Relaxed structures from a DFT study of an As vacancy near the interface of pseudomorphic Al0.25Ga0.75As on GaAs(001)

They can include metastable forms and reference structures, such as a clean host or a free molecule. Learned potentials proposed many of the starting structures, and made any amorphous part.

A periodic cell (Al12As95Ga84, charge -1), relaxed in r2SCAN:
191
Lattice="11.3359 0 0 0 11.3359 0 0 0 34.0223" pbc="T T T"
As 1.412 1.411 0.711
As 7.092 1.414 0.699
As 4.257 4.256 0.711
As 9.918 4.253 0.711
As 1.415 7.086 0.711
As 7.071 7.083 0.698
As 4.254 9.912 0.699
As 9.921 9.933 0.698
Ga 8.503 0.002 2.137
Ga 0 2.835 2.142
Ga 5.686 2.835 2.127
Ga 2.833 5.668 2.142
Ga 8.482 5.668 2.127
Ga -0.001 8.521 2.127
Ga 5.666 8.501 2.137
Ga 2.833 11.318 2.127
As 4.285 1.383 3.509
As 1.416 4.252 3.546
As 9.885 7.119 3.508
As 7.084 9.92 3.55
As 9.916 1.414 3.555
As 7.084 4.252 3.561
As 4.254 7.088 3.555
As 1.416 9.92 3.561
Ga 2.878 2.791 4.909
Ga 11.291 5.713 4.91
Ga 11.331 0.006 4.993
Ga 8.507 2.83 4.992
Ga 5.662 5.673 4.993
Ga 2.838 8.497 4.992
Ga 8.49 8.514 4.99
Ga 5.679 11.325 4.991
As 1.452 1.435 6.351
As 7.078 1.424 6.41
As 4.233 4.217 6.352
As 9.936 4.287 6.351
As 1.382 7.068 6.352
As 7.091 7.08 6.41
As 4.245 9.926 6.41
As 9.924 9.913 6.41
Ga 0.433 3.268 7.691
Ga 2.4 5.235 7.692
Ga 2.839 0.049 7.824
Ga 8.574 0.074 7.826
Ga 5.619 2.829 7.824
Ga 8.549 5.674 7.824
Ga 5.594 8.43 7.826
Ga 11.33 8.455 7.824
As 10.111 1.61 9.102
As 4.059 6.894 9.102
As 7.084 4.252 9.201
As 1.416 9.92 9.201
As 7.084 9.92 9.195
As 4.074 1.593 9.286
As 10.093 6.911 9.286
Ga 5.608 0.06 10.594
Ga 11.334 0.064 10.571
Ga 8.565 2.833 10.571
Ga 5.604 5.67 10.571
Ga 2.835 8.439 10.572
Ga 8.56 8.443 10.595
Ga 2.438 3.229 10.682
Ga 0.394 5.273 10.678
As 1.398 1.436 12.049
As 7.101 1.428 11.99
As 9.938 4.233 12.047
As 4.232 4.27 12.048
As 1.435 7.066 12.047
As 7.067 7.075 11.99
As 4.24 9.902 11.99
As 9.929 9.936 11.99
Ga 5.671 2.828 13.415
Ga 8.498 5.674 13.415
Ga 5.675 8.51 13.416
Ga 11.33 8.505 13.414
Ga 2.84 11.333 13.415
Ga 8.494 11.329 13.416
Ga 11.296 2.795 13.482
Ga 2.873 5.708 13.482
As 4.256 1.412 14.846
As 7.085 4.251 14.849
As 9.912 7.092 14.846
As 1.417 9.918 14.849
As 9.889 1.389 14.892
As 1.417 4.251 14.854
As 4.279 7.114 14.892
As 7.085 9.919 14.852
Ga 5.667 0.001 16.266
Ga 2.833 2.835 16.263
Ga 8.488 2.834 16.281
Ga 0 5.668 16.259
Ga 5.681 5.668 16.277
Ga 2.834 8.516 16.282
Ga 8.502 8.502 16.269
Ga 0 11.322 16.277
As 1.418 1.414 17.691
As 7.075 1.414 17.702
As 4.254 4.25 17.691
As 9.919 4.256 17.691
As 1.412 7.085 17.691
As 7.091 7.085 17.702
As 4.254 9.929 17.702
As 9.919 9.913 17.702
Ga 2.834 0.006 19.113
Ga 8.501 0 19.109
Ga 0.001 2.836 19.102
Ga 5.662 2.834 19.113
Ga 2.832 5.667 19.102
Ga 8.507 5.668 19.113
Ga 0 8.497 19.113
Ga 5.668 8.503 19.11
As 4.247 1.421 20.542
As 9.918 1.42 20.532
As 1.418 4.25 20.534
As 7.086 4.25 20.535
As 4.248 7.085 20.532
As 9.919 7.085 20.543
As 1.418 9.918 20.535
As 7.086 9.918 20.537
Al -0.001 0.001 21.944
Al 5.668 0 21.947
Al 0.002 5.666 21.948
Al 5.667 5.669 21.944
Ga 2.831 2.837 21.959
Ga 8.502 2.834 21.955
Ga 2.834 8.502 21.955
Ga 8.502 8.502 21.958
As 1.411 1.413 23.373
As 7.082 1.413 23.372
As 4.255 4.257 23.373
As 9.923 4.254 23.373
As 1.414 7.081 23.373
As 7.079 7.081 23.372
As 4.255 9.922 23.372
As 9.923 9.925 23.372
Ga 2.833 0 24.791
Ga 8.502 0.001 24.792
Ga 5.668 2.835 24.791
Ga 11.335 2.833 24.793
Ga 2.835 5.669 24.793
Ga 8.501 5.668 24.791
Ga 0 8.503 24.791
Ga 5.667 8.502 24.792
As 4.25 1.418 26.212
As 9.917 1.418 26.216
As 1.418 4.25 26.213
As 7.086 4.25 26.214
As 4.25 7.087 26.216
As 9.917 7.087 26.212
As 1.418 9.918 26.214
As 7.086 9.918 26.213
Al 0 0 27.628
Al 5.668 0.001 27.626
Ga 2.835 2.833 27.637
Ga 8.502 2.835 27.64
Al -0.001 5.669 27.625
Al 5.668 5.668 27.628
Ga 2.833 8.502 27.64
Ga 8.502 8.502 27.638
As 1.414 1.414 29.05
As 7.08 1.413 29.05
As 4.254 4.254 29.05
As 9.924 4.257 29.049
As 1.411 7.08 29.05
As 7.081 7.081 29.05
As 4.255 9.924 29.05
As 9.923 9.923 29.05
Ga 2.834 0.001 30.475
Ga 8.502 0 30.473
Ga 0.003 2.837 30.472
Ga 5.667 2.833 30.475
Ga 2.83 5.665 30.472
Ga 8.502 5.669 30.475
Ga -0.001 8.502 30.475
Ga 5.668 8.502 30.473
As 4.249 1.419 31.894
As 9.921 1.421 31.885
As 7.086 4.25 31.89
As 1.417 4.25 31.898
As 4.246 7.083 31.885
As 9.918 7.086 31.894
As 1.418 9.918 31.89
As 7.085 9.918 31.891
Al 0.001 0.006 33.304
Al 5.668 0 33.31
Ga 2.835 2.833 33.328
Ga 8.507 2.835 33.315
Al 5.662 5.667 33.304
Al 11.334 5.67 33.318
Ga 2.833 8.496 33.315
Ga 8.501 8.503 33.32

A periodic cell (Al12As95Ga84, net moment 1 μB), relaxed in r2SCAN:
191
Lattice="11.3359 0 0 0 11.3359 0 0 0 34.0223" pbc="T T T"
As 1.438 1.384 0.728
As 7.104 1.397 0.718
As 4.283 4.23 0.727
As 9.941 4.234 0.719
As 1.433 7.063 0.719
As 7.105 7.057 0.726
As 4.271 9.899 0.718
As 9.947 9.898 0.726
Ga 0.028 2.817 2.139
Ga 2.85 5.64 2.139
Ga 5.684 8.478 2.139
Ga 8.525 11.319 2.139
Ga 5.707 2.815 2.157
Ga 8.526 5.643 2.155
Ga 0.025 8.477 2.155
Ga 2.852 11.296 2.158
As 7.109 9.894 3.547
As 4.272 1.396 3.554
As 9.951 1.398 3.554
As 1.434 4.233 3.563
As 7.133 4.223 3.595
As 9.955 7.048 3.576
As 4.269 7.053 3.555
As 1.444 9.869 3.596
Ga 2.855 2.812 4.972
Ga 8.589 2.817 5.022
Ga 0.031 5.637 5.02
Ga 5.68 5.647 4.979
Ga 2.85 8.413 5.024
Ga 8.527 8.476 4.963
Ga 0.02 11.323 4.979
Ga 5.692 11.311 4.956
As 1.439 1.411 6.396
As 7.123 1.389 6.365
As 4.257 4.228 6.396
As 7.114 7.057 6.381
As 4.278 9.881 6.366
As 9.947 9.889 6.381
As 10.045 4.195 6.499
As 1.473 6.955 6.502
Ga 5.687 2.794 7.757
Ga 8.513 5.609 7.784
Ga 0.059 8.49 7.784
Ga 5.686 8.479 7.785
Ga 2.873 11.318 7.758
Ga 8.525 11.316 7.785
Ga 0.214 2.831 8.03
Ga 2.837 5.447 8.037
As 9.917 1.405 9.209
As 4.184 1.484 9.165
As 7.054 4.252 9.198
As 4.262 7.086 9.209
As 9.888 7.115 9.166
As 1.416 9.95 9.198
As 7.052 9.951 9.191
Ga 2.503 3.173 10.045
Ga 11.332 0.031 10.641
Ga 5.609 0.059 10.6
Ga 8.47 2.824 10.574
Ga 5.639 5.674 10.642
Ga 2.844 8.534 10.574
Ga 8.46 8.545 10.629
Ga 11.109 5.895 10.832
As 1.449 1.574 11.862
As 4.098 4.221 11.864
As 7.053 1.439 12.017
As 9.875 4.227 12.041
As 1.441 7.128 12.04
As 7.066 7.103 12.031
As 9.902 9.94 12.03
As 4.229 9.951 12.017
Ga 2.802 0.104 13.348
Ga 5.565 2.866 13.349
Ga 8.475 0.024 13.438
Ga 0.029 2.824 13.41
Ga 2.844 5.64 13.411
Ga 5.645 8.53 13.438
Ga 8.464 5.699 13.46
Ga 11.305 8.54 13.46
As 4.221 1.448 14.832
As 9.906 1.443 14.834
As 1.4 4.269 14.846
As 7.018 4.255 14.81
As 4.225 7.099 14.834
As 1.413 9.987 14.809
As 9.905 7.1 14.864
As 7.066 9.939 14.855
Ga 8.466 2.855 16.238
Ga 2.813 8.538 16.238
Ga 5.642 0.026 16.254
Ga 11.316 0.024 16.257
Ga 2.814 2.855 16.266
Ga 5.644 5.689 16.257
Ga 11.325 5.679 16.272
Ga 8.482 8.522 16.276
As 1.399 1.431 17.682
As 7.066 1.434 17.674
As 4.237 4.269 17.682
As 9.892 4.264 17.671
As 1.404 7.112 17.671
As 7.065 7.095 17.682
As 4.234 9.939 17.674
As 9.909 9.939 17.682
Ga 2.818 0.013 19.101
Ga 8.486 0.018 19.097
Ga 11.314 2.847 19.096
Ga 5.655 2.85 19.101
Ga 2.821 5.69 19.096
Ga 8.487 5.68 19.102
Ga 5.651 8.518 19.097
Ga 11.324 8.517 19.102
As 4.239 1.429 20.521
As 9.905 1.429 20.524
As 1.405 4.263 20.515
As 7.077 4.258 20.526
As 4.239 7.099 20.524
As 9.907 7.097 20.521
As 1.41 9.927 20.526
As 7.076 9.928 20.52
Al 5.659 0.009 21.938
Al 11.327 0.009 21.939
Ga 2.823 2.845 21.946
Al 5.659 5.677 21.939
Al 11.327 5.677 21.937
Ga 8.493 8.511 21.949
Ga 8.493 2.842 21.954
Ga 2.826 8.511 21.954
As 1.409 1.418 23.363
As 7.076 1.416 23.366
As 4.25 4.259 23.363
As 9.92 4.26 23.365
As 1.408 7.084 23.365
As 7.077 7.085 23.365
As 4.252 9.928 23.366
As 9.919 9.927 23.365
Ga 2.832 0.003 24.789
Ga 8.499 0.002 24.79
Ga 5.665 2.836 24.789
Ga 11.334 2.837 24.789
Ga 2.831 5.67 24.789
Ga 8.5 5.67 24.79
Ga 5.666 8.504 24.79
Ga 11.333 8.504 24.79
As 4.252 1.416 26.212
As 9.92 1.416 26.212
As 1.421 4.247 26.212
As 7.089 4.247 26.212
As 4.252 7.083 26.212
As 9.92 7.083 26.213
As 1.421 9.915 26.212
As 7.089 9.915 26.212
Ga 2.838 2.83 27.64
Ga 8.507 2.83 27.64
Al 0.004 5.664 27.629
Al 5.672 5.664 27.628
Ga 2.838 8.497 27.641
Ga 8.506 8.498 27.64
Al 0.004 11.332 27.628
Al 5.672 11.332 27.628
As 1.422 1.404 29.054
As 7.09 1.403 29.055
As 4.264 4.246 29.054
As 9.934 4.246 29.056
As 1.422 7.07 29.056
As 7.089 7.072 29.054
As 4.265 9.914 29.055
As 9.932 9.914 29.054
Ga 0.013 2.823 30.482
Ga 5.679 2.824 30.478
Ga 2.845 5.655 30.482
Ga 8.512 5.658 30.478
Ga 0.01 8.492 30.478
Ga 5.679 8.491 30.48
Ga 2.844 11.325 30.478
Ga 8.512 11.325 30.48
As 4.266 1.401 31.899
As 9.934 1.401 31.902
As 1.437 4.231 31.909
As 7.1 4.235 31.899
As 4.266 7.069 31.902
As 9.932 7.072 31.901
As 1.432 9.903 31.899
As 7.101 9.902 31.905
Ga 2.857 2.81 33.336
Ga 8.519 2.819 33.324
Al 0.015 5.653 33.318
Al 5.686 5.65 33.32
Ga 2.848 8.484 33.324
Ga 8.519 8.484 33.332
Al 0.018 11.318 33.32
Al 5.683 11.32 33.32

A periodic cell (Al12As95Ga84, net moment 1 μB), relaxed in r2SCAN:
191
Lattice="11.3359 0 0 0 11.3359 0 0 0 34.0223" pbc="T T T"
As 1.417 1.411 0.713
As 7.092 1.418 0.704
As 4.261 4.253 0.715
As 9.917 4.257 0.713
As 1.413 7.092 0.715
As 7.074 7.083 0.703
As 4.253 9.915 0.703
As 9.923 9.933 0.703
Ga 8.507 0.007 2.131
Ga 0.007 2.842 2.13
Ga 5.69 2.836 2.132
Ga 2.829 5.664 2.13
Ga 8.485 5.671 2.129
Ga 0.001 8.525 2.132
Ga 5.665 8.5 2.13
Ga 2.835 11.32 2.129
As 4.277 1.393 3.52
As 9.926 1.425 3.548
As 1.418 4.254 3.549
As 4.247 7.081 3.546
As 9.895 7.112 3.52
As 7.085 9.921 3.541
As 7.09 4.253 3.575
As 1.417 9.926 3.575
Ga 2.869 2.802 4.921
Ga 11.303 5.704 4.922
Ga 0.002 0.033 4.992
Ga 8.534 2.837 4.991
Ga 5.645 5.67 4.984
Ga 2.835 8.481 4.983
Ga 8.492 8.515 4.97
Ga 5.68 11.327 4.971
As 7.095 1.421 6.385
As 1.448 1.464 6.388
As 4.218 4.223 6.378
As 9.964 4.283 6.388
As 1.388 7.053 6.377
As 7.077 7.084 6.384
As 4.249 9.912 6.384
As 9.922 9.93 6.385
Ga 2.828 0.005 7.781
Ga 8.574 0.073 7.809
Ga 5.664 2.84 7.781
Ga 0.407 3.242 7.808
Ga 2.447 5.284 7.784
Ga 8.507 5.664 7.781
Ga 5.597 8.432 7.805
Ga 0.004 8.498 7.782
As 10.091 1.591 9.116
As 4.08 6.915 9.115
As 4.214 1.454 9.204
As 7.085 4.251 9.198
As 9.955 7.048 9.205
As 1.416 9.92 9.198
As 7.084 9.919 9.172
Ga 5.666 -0.001 10.614
Ga 11.321 0.043 10.565
Ga 8.544 2.821 10.566
Ga 5.622 5.677 10.565
Ga 2.842 8.457 10.566
Ga 8.501 8.5 10.614
Ga 2.795 2.859 10.664
Ga 0.03 5.624 10.657
As 1.393 1.411 12.039
As 7.103 1.42 12
As 9.913 4.229 12.038
As 4.247 4.268 12.032
As 1.432 7.081 12.031
As 7.061 7.078 11.999
As 4.244 9.896 11.999
As 9.922 9.938 12
Ga 5.678 2.82 13.429
Ga 8.485 5.679 13.431
Ga 5.666 8.501 13.434
Ga 11.321 8.512 13.428
Ga 2.844 11.319 13.432
Ga 8.5 11.334 13.434
Ga 11.327 2.827 13.466
Ga 2.837 5.672 13.463
As 4.254 1.41 14.848
As 9.91 7.09 14.848
As 9.909 1.409 14.87
As 1.416 4.249 14.867
As 7.081 4.249 14.855
As 4.255 7.091 14.868
As 1.415 9.914 14.855
As 7.083 9.917 14.853
Ga 2.836 2.828 16.276
Ga 8.496 2.833 16.282
Ga 5.667 5.667 16.279
Ga 11.329 5.671 16.272
Ga 2.832 8.502 16.282
Ga 8.498 8.503 16.277
Ga 5.668 11.333 16.273
Ga 11.334 11.331 16.278
As 1.417 1.412 17.694
As 7.079 1.414 17.696
As 4.252 4.248 17.694
As 9.917 4.255 17.693
As 1.41 7.083 17.694
As 7.083 7.083 17.695
As 4.251 9.921 17.695
As 9.918 9.917 17.696
Ga 2.833 -0.001 19.116
Ga 8.5 -0.001 19.113
Ga 0 2.835 19.11
Ga 5.666 2.832 19.116
Ga 2.83 5.665 19.111
Ga 8.501 5.668 19.116
Ga 5.667 8.501 19.113
Ga 11.333 8.5 19.116
As 4.247 1.418 20.537
As 9.917 1.419 20.532
As 1.417 4.248 20.535
As 7.085 4.248 20.535
As 4.246 7.085 20.532
As 9.915 7.086 20.537
As 1.418 9.916 20.535
As 7.085 9.916 20.535
Al -0.001 0.001 21.946
Al 5.667 -0.001 21.948
Al -0.001 5.667 21.949
Al 5.666 5.668 21.946
Ga 2.832 2.834 21.962
Ga 8.502 2.834 21.96
Ga 2.833 8.501 21.96
Ga 8.5 8.502 21.962
As 1.411 1.412 23.373
As 7.08 1.413 23.372
As 4.255 4.256 23.372
As 9.922 4.255 23.373
As 1.412 7.08 23.372
As 7.079 7.08 23.372
As 4.254 9.922 23.372
As 9.923 9.924 23.372
Ga 2.833 -0.001 24.794
Ga 8.502 0.001 24.794
Ga -0.001 2.834 24.794
Ga 5.668 2.834 24.794
Ga 2.833 5.668 24.794
Ga 8.5 5.668 24.794
Ga -0.001 8.503 24.794
Ga 5.667 8.502 24.794
As 4.25 1.418 26.213
As 9.917 1.419 26.215
As 1.418 4.25 26.214
As 7.086 4.25 26.215
As 4.249 7.086 26.215
As 9.916 7.087 26.213
As 1.418 9.918 26.215
As 7.086 9.918 26.213
Al 0 0.002 27.629
Al 5.668 0 27.627
Ga 2.834 2.834 27.638
Ga 8.503 2.835 27.641
Al -0.001 5.669 27.626
Al 5.667 5.668 27.629
Ga 2.834 8.502 27.641
Ga 8.502 8.503 27.639
As 1.414 1.415 29.052
As 7.081 1.413 29.051
As 4.254 4.255 29.052
As 9.925 4.258 29.052
As 1.411 7.08 29.052
As 7.081 7.082 29.051
As 4.256 9.924 29.051
As 9.923 9.924 29.051
Ga 2.835 0.001 30.473
Ga 8.502 0.001 30.473
Ga 0.004 2.839 30.474
Ga 5.668 2.834 30.473
Ga 2.831 5.666 30.474
Ga 8.502 5.67 30.473
Ga -0.001 8.503 30.473
Ga 5.668 8.503 30.474
As 4.252 1.418 31.895
As 9.921 1.422 31.89
As 1.419 4.252 31.904
As 7.086 4.251 31.892
As 4.248 7.084 31.89
As 9.918 7.088 31.895
As 1.418 9.919 31.892
As 7.086 9.919 31.895
Al 0.003 0.006 33.304
Al 5.669 0.001 33.311
Ga 2.84 2.832 33.324
Ga 8.507 2.838 33.312
Al 5.665 5.667 33.304
Al 11.333 5.674 33.316
Ga 2.833 8.499 33.312
Ga 8.503 8.504 33.319

A periodic cell (Al12As95Ga84, charge +1), relaxed in r2SCAN:
191
Lattice="11.3359 0 0 0 11.3359 0 0 0 34.0223" pbc="T T T"
As 1.412 1.438 0.707
As 7.078 1.445 0.72
As 4.254 4.279 0.712
As 9.916 4.28 0.708
As 1.405 7.128 0.722
As 7.081 7.107 0.706
As 4.246 9.95 0.71
As 9.919 9.952 0.715
Ga 2.833 0.033 2.128
Ga 8.506 0.035 2.131
Ga 5.666 2.867 2.139
Ga 11.331 2.859 2.119
Ga 2.825 5.696 2.113
Ga 8.505 5.701 2.121
Ga 5.671 8.535 2.114
Ga 0 8.558 2.15
As 1.414 4.275 3.536
As 4.241 7.119 3.527
As 9.919 7.118 3.548
As 7.081 9.954 3.541
As 4.238 1.452 3.56
As 9.924 1.454 3.56
As 7.105 4.278 3.559
As 1.401 10.007 3.589
Ga 5.68 5.719 4.924
Ga 11.311 5.661 4.942
Ga 8.506 8.547 4.948
Ga 2.845 8.561 4.93
Ga 5.666 0.033 4.952
Ga 0.007 0.12 5.049
Ga 2.783 2.839 4.97
Ga 8.529 2.862 4.99
As 4.273 4.236 6.348
As 1.376 7.132 6.337
As 7.087 1.441 6.378
As 9.944 4.283 6.43
As 7.066 7.136 6.354
As 4.232 9.971 6.375
As 9.927 9.954 6.381
As 1.363 1.606 6.545
Ga 3.078 5.941 7.528
Ga 8.483 5.719 7.746
Ga 2.781 0.036 7.775
Ga 8.532 0.05 7.787
Ga 5.705 2.865 7.809
Ga 11.31 8.523 7.81
Ga 5.682 8.568 7.769
Ga 0.072 3.197 8.148
As 4.27 1.4 9.173
As 9.95 1.47 9.214
As 7.13 4.254 9.203
As 9.944 7.032 9.187
As 4.287 7.122 9.229
As 1.418 9.918 9.204
As 7.129 9.926 9.198
Ga 0.06 5.295 10.264
Ga 5.703 5.641 10.595
Ga 2.778 8.461 10.636
Ga 8.526 8.459 10.617
Ga 5.674 11.285 10.636
Ga 11.309 11.317 10.594
Ga 8.49 2.786 10.654
Ga 3.02 2.605 10.835
As 1.351 6.891 11.858
As 7.067 1.373 12.046
As 9.944 4.222 11.984
As 4.266 4.264 12.042
As 7.085 7.066 12.026
As 4.233 9.872 12.025
As 9.922 9.888 12.022
As 1.375 1.367 12.063
Ga 8.524 5.645 13.418
Ga 2.784 5.66 13.426
Ga 0 8.385 13.355
Ga 5.674 2.789 13.473
Ga 11.31 2.832 13.463
Ga 5.662 8.472 13.454
Ga 2.841 11.277 13.474
Ga 8.502 11.295 13.457
As 7.101 4.229 14.844
As 4.232 7.05 14.843
As 9.922 7.051 14.847
As 1.396 9.829 14.814
As 4.239 1.386 14.871
As 9.914 1.384 14.86
As 1.415 4.225 14.864
As 7.079 9.886 14.864
Ga 2.824 2.807 16.292
Ga 8.5 2.804 16.285
Ga 5.662 5.638 16.263
Ga 11.333 5.641 16.281
Ga 2.828 8.467 16.277
Ga 8.503 8.47 16.278
Ga 5.667 11.306 16.288
Ga 11.333 11.279 16.254
As 1.405 1.371 17.678
As 7.079 1.392 17.695
As 4.251 4.228 17.689
As 9.915 4.228 17.692
As 1.41 7.058 17.694
As 7.076 7.054 17.682
As 4.243 9.892 17.689
As 9.917 9.89 17.689
Ga 5.664 2.814 19.117
Ga 11.331 2.801 19.106
Ga 2.833 5.646 19.113
Ga 8.495 5.645 19.113
Ga 5.665 8.477 19.109
Ga 11.333 8.479 19.117
Ga 2.829 11.311 19.113
Ga 8.501 11.313 19.113
As 4.242 1.4 20.529
As 9.911 1.4 20.531
As 1.414 4.224 20.523
As 7.081 4.231 20.533
As 4.244 7.069 20.53
As 9.909 7.068 20.53
As 1.413 9.899 20.533
As 7.081 9.897 20.527
Al 5.665 5.655 21.947
Al 11.333 5.65 21.941
Al 5.665 11.321 21.944
Al 11.333 11.322 21.948
Ga 2.83 2.819 21.959
Ga 8.499 2.82 21.961
Ga 2.832 8.488 21.961
Ga 8.498 8.488 21.96
As 1.407 1.403 23.37
As 7.074 1.403 23.369
As 4.249 4.246 23.369
As 9.919 4.246 23.369
As 1.406 7.069 23.367
As 7.075 7.072 23.37
As 4.25 9.914 23.369
As 9.917 9.914 23.369
Ga 5.665 2.829 24.792
Ga 11.333 2.829 24.792
Ga 2.83 5.663 24.791
Ga 8.5 5.663 24.792
Ga 5.665 8.498 24.792
Ga 11.333 8.496 24.791
Ga 2.832 11.331 24.792
Ga 8.499 11.331 24.792
As 4.244 1.418 26.213
As 9.913 1.419 26.213
As 1.413 4.249 26.212
As 7.082 4.25 26.213
As 4.244 7.086 26.212
As 9.912 7.086 26.213
As 1.413 9.917 26.213
As 7.081 9.918 26.213
Al 5.666 0.005 27.625
Al 11.334 0.006 27.626
Ga 2.831 2.839 27.637
Ga 8.5 2.839 27.637
Al 5.666 5.673 27.625
Al 11.334 5.673 27.625
Ga 2.832 8.507 27.637
Ga 8.499 8.507 27.636
As 1.407 1.425 29.054
As 7.076 1.422 29.051
As 4.249 4.265 29.051
As 9.919 4.265 29.053
As 1.409 7.09 29.051
As 7.076 7.091 29.052
As 4.251 9.932 29.052
As 9.918 9.933 29.051
Ga 2.832 0.014 30.47
Ga 8.5 0.014 30.47
Ga 5.665 2.848 30.468
Ga 11.333 2.851 30.475
Ga 2.832 5.682 30.471
Ga 8.5 5.683 30.47
Ga 5.666 8.517 30.472
Ga 11.334 8.516 30.468
As 4.248 1.436 31.894
As 9.912 1.436 31.897
As 1.414 4.274 31.902
As 7.08 4.268 31.892
As 4.245 7.104 31.896
As 9.914 7.106 31.893
As 1.413 9.936 31.892
As 7.082 9.938 31.898
Al 5.668 0.026 33.31
Al 11.335 0.021 33.304
Ga 2.835 2.856 33.312
Ga 8.496 2.858 33.312
Al 5.667 5.689 33.303
Al 11.333 5.701 33.312
Ga 2.83 8.526 33.311
Ga 8.504 8.527 33.313

A periodic cell (Al12As95Ga84, charge +2, net moment 1 μB), relaxed in r2SCAN:
191
Lattice="11.3359 0 0 0 11.3359 0 0 0 34.0223" pbc="T T T"
As 1.416 1.412 0.685
As 7.083 1.416 0.69
As 4.256 4.253 0.684
As 9.916 4.253 0.685
As 1.415 7.088 0.685
As 7.083 7.085 0.69
As 4.252 9.921 0.689
As 9.919 9.92 0.69
Ga 2.836 0.003 2.092
Ga 5.665 2.832 2.092
Ga 11.327 2.826 2.081
Ga 2.842 5.677 2.081
Ga 8.504 5.671 2.092
Ga 5.672 8.507 2.093
Ga 11.333 8.5 2.091
Ga 8.497 11.332 2.094
As 4.252 1.416 3.525
As 9.917 1.415 3.52
As 1.416 4.252 3.492
As 7.084 4.252 3.519
As 4.253 7.087 3.52
As 9.918 7.086 3.525
As 1.416 9.92 3.519
As 7.084 9.92 3.526
Ga 5.668 0 4.93
Ga 2.821 2.847 4.894
Ga 8.485 2.817 4.919
Ga 0.012 5.655 4.894
Ga 5.684 5.686 4.919
Ga 2.851 8.519 4.918
Ga 8.501 8.503 4.929
Ga 11.318 11.32 4.92
As 1.45 1.404 6.345
As 4.263 4.218 6.345
As 9.905 4.285 6.345
As 1.383 7.098 6.345
As 7.08 1.416 6.363
As 7.09 7.088 6.363
As 4.253 9.924 6.363
As 9.916 9.914 6.363
Ga 11.112 2.612 7.571
Ga 3.058 5.894 7.57
Ga 5.686 2.832 7.793
Ga 8.483 5.671 7.793
Ga 5.686 8.521 7.766
Ga 11.333 8.52 7.792
Ga 2.836 11.318 7.793
Ga 8.483 11.318 7.766
As 4.236 1.432 9.19
As 9.894 1.393 9.242
As 7.084 4.251 9.205
As 4.276 7.11 9.242
As 9.933 7.071 9.19
As 1.416 9.919 9.205
As 7.085 9.919 9.212
Ga 5.664 0.004 10.642
Ga 8.479 2.843 10.636
Ga 5.69 5.66 10.636
Ga 2.825 8.525 10.636
Ga 8.505 8.498 10.642
Ga 0.008 11.314 10.636
Ga 2.903 2.765 10.732
Ga 11.267 5.737 10.732
As 7.083 1.415 12.046
As 7.086 7.088 12.046
As 4.253 9.921 12.046
As 9.916 9.918 12.046
As 1.39 1.416 12.053
As 9.917 4.224 12.053
As 4.252 4.278 12.053
As 1.443 7.086 12.053
Ga 5.672 2.822 13.481
Ga 11.334 2.833 13.503
Ga 2.834 5.669 13.504
Ga 8.497 5.68 13.481
Ga 5.67 8.504 13.479
Ga 11.323 8.507 13.481
Ga 2.846 11.332 13.481
Ga 8.499 11.334 13.479
As 4.248 1.419 14.884
As 9.912 1.412 14.887
As 1.417 4.251 14.893
As 7.085 4.251 14.88
As 4.255 7.091 14.887
As 9.919 7.084 14.884
As 1.417 9.919 14.88
As 7.085 9.919 14.882
Ga 2.834 2.833 16.318
Ga 8.499 2.832 16.314
Ga 5.67 5.67 16.31
Ga 11.334 5.669 16.314
Ga 2.836 8.504 16.314
Ga 8.5 8.504 16.313
Ga 5.669 11.335 16.309
Ga 11.333 11.334 16.31
As 1.415 1.413 17.714
As 7.081 1.416 17.715
As 4.254 4.253 17.714
As 9.918 4.253 17.714
As 1.415 7.086 17.714
As 7.084 7.084 17.715
As 4.252 9.922 17.715
As 9.92 9.919 17.715
Ga 2.833 0 19.14
Ga 8.501 0 19.138
Ga 5.668 2.834 19.14
Ga 11.334 2.833 19.137
Ga 2.835 5.669 19.137
Ga 8.501 5.668 19.14
Ga -0.001 8.503 19.14
Ga 5.668 8.502 19.138
As 4.248 1.42 20.547
As 9.915 1.42 20.546
As 1.419 4.249 20.545
As 7.087 4.249 20.548
As 4.248 7.088 20.546
As 9.916 7.088 20.547
As 1.419 9.917 20.548
As 7.087 9.917 20.546
Al -0.001 0.001 21.96
Al 5.668 0 21.96
Ga 2.833 2.835 21.976
Ga 8.502 2.834 21.976
Al 0 5.668 21.959
Al 5.667 5.669 21.96
Ga 2.833 8.502 21.976
Ga 8.501 8.502 21.976
As 1.412 1.413 23.378
As 7.08 1.413 23.378
As 4.255 4.256 23.378
As 9.923 4.256 23.377
As 1.412 7.08 23.377
As 7.08 7.081 23.378
As 4.255 9.924 23.378
As 9.923 9.924 23.378
Ga 2.833 0.001 24.797
Ga 8.501 0 24.797
Ga -0.001 2.835 24.797
Ga 5.667 2.834 24.797
Ga 2.833 5.668 24.797
Ga 8.502 5.668 24.797
Ga -0.001 8.502 24.796
Ga 5.667 8.502 24.797
As 4.249 1.419 26.213
As 9.917 1.419 26.212
As 1.418 4.25 26.212
As 7.086 4.25 26.213
As 4.249 7.087 26.212
As 9.917 7.087 26.213
As 1.418 9.918 26.213
As 7.086 9.918 26.212
Al -0.001 0.001 27.62
Al 5.668 0 27.62
Ga 2.833 2.835 27.63
Ga 8.502 2.834 27.63
Al 0 5.668 27.62
Al 5.667 5.669 27.62
Ga 2.834 8.502 27.63
Ga 8.501 8.502 27.63
As 1.412 1.414 29.043
As 7.081 1.413 29.043
As 4.254 4.255 29.043
As 9.923 4.255 29.043
As 1.413 7.081 29.043
As 7.081 7.082 29.043
As 4.255 9.923 29.043
As 9.922 9.923 29.043
Ga 2.833 0.001 30.453
Ga 8.501 0 30.454
Ga 5.667 2.834 30.453
Ga 11.335 2.834 30.454
Ga 2.834 5.669 30.455
Ga 8.502 5.668 30.453
Ga -0.001 8.502 30.453
Ga 5.668 8.503 30.454
As 4.25 1.417 31.878
As 9.918 1.417 31.88
As 1.417 4.251 31.88
As 7.085 4.251 31.876
As 4.251 7.086 31.88
As 9.918 7.086 31.878
As 1.417 9.919 31.876
As 7.085 9.919 31.88
Al 5.667 0.001 33.283
Ga 2.834 2.834 33.283
Ga 8.498 2.834 33.283
Al 5.671 5.669 33.281
Al 11.335 5.669 33.282
Ga 2.834 8.506 33.283
Ga 8.502 8.502 33.285
Al 11.335 11.333 33.281
